DFT results

Within vdW-DF, a bismuth substitutional on germanium (BiGe) in SrSnGeO5 [C2/c] (1/4 substitution) (remark: doubtful) is found to have a computed widest gap near the Fermi level of 0.853 eV.

Within mBEEF, CaMgIn [P4/nmm] (remark: doubtful) is found to have a density of states within about 0.2 eV of the Fermi level of 0.409 states/eV per atom.

A zinc substitutional on aluminum (ZnAl) (site 1 of 2) in Ba2Al3 [P-1] (1/18 substitution) was studied in r2SCAN, where its substitution energy equals 0.1 eV.

Within HSE06, YAuCuSi2(1 0 0) surface [I-4m2] (8.1 Å thin film) (remark: doubtful) is found to have a density of states within about 0.2 eV of the Fermi level of 0.309 states/eV per atom.

Within vdW-DF3-opt1, MgZr(0 0 1) surface [P4/nmm] (9.5 Å thin film) is found to have a work function of 3.5 eV.

Within r²SCAN+SOC, the (11-20) surface of CsKCd2Sb2 [P-3m1] (7.2 Å film) is found to have a surface energy of 0.4 J/m².

zinc-blende AlAs(1 1 0) surface (10.0 Å thin film) was studied in PBEsol+SOC (remark: doubtful: it includes the strain energy of another functional's geometry), where its surface energy equals 0.8 J/m².

Pt8Te [I4/mmm] was studied in PET-OMat-S (machine-learned potential), where its formation energy equals 0.0 eV per atom.

Within r2SCAN, a palladium substitutional on silicon (PdSi) in Si2CN4 [Pc] (1/8 substitution) is found to have a lattice constant a of 7.158 Å, a lattice constant b of 5.476 Å, a lattice constant c of 4.877 Å and a change in volume per atom of -1.983 %.

Within r2SCAN, a thin (101)-oriented layer of CuGa2Te4 (thickness: approx. 10 Å, indexing: ordered cell) is found to have a work function of 5.3 eV.

A thin (110)-oriented layer of PdSn (approximately 10 Å thick, with Pb on the outermost Sn sites) was studied in r2SCAN, where its work function equals 4.2 eV.

Within HSE06, Cs2AgFeCl6 double perovskite(1 1 0) surface (7.1 Å thin film) (remark: not the ground state) is found to have an ionization potential of 7.1 eV.

ordered Mg0.4Cd0.6S(11-20) surface [R-3m] (7.5 Å thin film) was studied in HISS, where its electron affinity equals 4.0 eV.

Within HSE06, BaSrScTiO6 [F-43m] is found to have a transverse speed of sound in a polycrystal of 4.084 km/s and an elastic Debye temperature of 572.9 K.

Within r²SCAN+SOC, an indium substitutional on germanium (InGe) in ZnGeSn2O6 [R3] (1/4 substitution) is found to have a computed widest gap near the Fermi level of 1.042 eV and a computed gap between filled and empty levels of 0.000 eV.

Within r2SCAN, TiVW(1 0 0) surface [P4/nmm] (6.2 Å thin film) is found to have a surface energy of 2.7 J/m².

VSnSe4 [P2/m] was studied in rev-vdW-DF2, where its net magnetic moment equals 0.1 μB per atom.

Within r2SCAN, SrCuGe [P63/mmc] is found to have a lattice constant a of 4.169 Å and a lattice constant c of 9.307 Å.

Al substituting for Fe in MnFePt4Ga2 [P4/mmm] (1 in 4) was studied in PBEsol, where its density of states within about 0.4 eV of the Fermi level equals 0.495 states/eV per atom, its spin polarisation near the Fermi level equals -45.86 %, its net spin moment of the cell equals 26.05 μB and its largest spin moment on one atom equals 3.681 μB.

Within r²SCAN+D4, Sb2OS2 [P4/nmm] is found to have a median energy of the optical transitions of 1.722 eV.

Ca2Mg5Y [I4/mmm] was studied in PBEsol, where its elastic constant C33 equals 40.73 GPa, its elastic constant C44 equals 30.85 GPa, its Poisson's ratio (Hill average) equals 0.272, its longitudinal speed of sound in a polycrystal equals 5.006 km/s, its transverse speed of sound in a polycrystal equals 2.800 km/s and its elastic Debye temperature equals 309.2 K.

ZrAsS [Immm] was studied in LDA, where its volume equals 18 Å³ per atom.

Within r2SCAN, ordered Hf0.75Ti0.25O2 [Immm] is found to have a formation energy of -3.6 eV per atom.

Neutral antisite selenium on the silver sublattice (SeAg) in AgZnGaSe3 [Cm] (36-atom simulation cell) was studied in PBEsol, where its density of states within about 0.4 eV of the Fermi level equals 0.099 states/eV per atom.